Computed values

Sn2Si2CGe3 in Amm2, pressure: 8 GPa; hybrid DFT (HSE06); mean density of states in a window of roughly ±0.2 eV centred on EF 0.075 states/eV per atom
MoGeO2 in C2/m; DFT (PBEsol) (remark: doubtful: it relaxed to a cell whose proportions differ from the given one's by over 8%); mean density of states in a window of roughly ±0.2 eV centred on EF 0.336 states/eV per atom; average electron speed at the Fermi level 6.188 10⁵ m/s; GH 82.99 GPa; E_VRH 212.2 GPa; elastic stiffness constant C11 308.1 GPa; elastic stiffness constant C12 113.0 GPa
InBiO2 in R-3m; SG4; mean density of states in a window of roughly ±0.2 eV centred on EF 0.148 states/eV per atom
MnGa in Cmcm, +1.2% shear, axes [100] and [010]; PBEsol+SOC; mean density of states in a window of roughly ±0.2 eV centred on EF 0.727 states/eV per atom; largest local spin magnetic moment μ_spin 2.915 Bohr magnetons; maximum on-site orbital magnetic moment (absolute value) 0.017 Bohr magnetons
CoNiCuSn2 in P3m1, on the lattice of CoNiCuAl2; DFT (PBEsol); mean density of states in a window of roughly ±0.2 eV centred on EF 0.433 states/eV per atom
Hf3TiCN2 in I4mm; SG4; mean density of states in a window of roughly ±0.2 eV centred on EF 0.490 states/eV per atom
Mn2Co3Al in Cmmm, biaxially strained by +2.25% in the (100) plane; DFT (PBEsol); mean density of states in a window of roughly ±0.2 eV centred on EF 0.463 states/eV per atom; spin polarization near the Fermi level 83.88 %; largest local spin magnetic moment μ_spin 2.674 Bohr magnetons; strain-induced change in total energy 14.57 meV atom⁻¹; mean biaxial stress (tension positive) 8.878 GPa
PbSiGe2 in C2/m, +3% uniaxial strain parallel to [010]; optPBE-vdW; mean density of states in a window of roughly ±0.2 eV centred on EF 0.075 states/eV per atom
ZnSiBi2 in I-42d; vdW-DF-cx; mean density of states in a window of roughly ±0.2 eV centred on EF 0.055 states/eV per atom
Hf2TiN3 in I4/mmm; OFR2; mean density of states in a window of roughly ±0.2 eV centred on EF 0.328 states/eV per atom
HfTaTi2N2 in Pm; r2SCAN+SOC; mean density of states in a window of roughly ±0.2 eV centred on EF 0.435 states/eV per atom
Ru4CN2O in P2/m; TM; mean density of states in a window of roughly ±0.2 eV centred on EF 0.933 states/eV per atom
LuGeS in P4/nmm; AM05+U; mean density of states in a window of roughly ±0.2 eV centred on EF 0.303 states/eV per atom
rock-salt InSe in Fm-3m, +2% uniaxial strain along [001]; r2SCAN-L; mean density of states in a window of roughly ±0.2 eV centred on EF 0.479 states/eV per atom; average electron speed at the Fermi level 8.255 10⁵ m/s; strain-induced change in total energy 0.689 meV atom⁻¹; uniaxial stress (+ tensile, − compressive) 0.320 GPa
1T-TiSe2; DFT-LDA; mean density of states in a window of roughly ±0.2 eV centred on EF 0.340 states/eV per atom; average electron speed at the Fermi level 3.633 10⁵ m/s
Ag2AsS3 in Imm2, biaxially strained by -3% in the (100) plane; TM (remark: doubtful: it relaxed to a cell whose proportions differ from the given one's by over 8%); mean density of states in a window of roughly ±0.2 eV centred on EF 0.596 states/eV per atom; strain-induced change in total energy 9.123 meV atom⁻¹; mean biaxial stress (tension positive) -2.218 GPa